Simulation summary

SOGGA predicts that Cd₄HgS₄Se (space group No. 8) has a calculated smallest direct gap of 0.435 eV.
hybrid DFT (HSE06) predicts that Cs₂SnBrI₃ (space group No. 71) has a calculated smallest direct gap of 1.505 eV.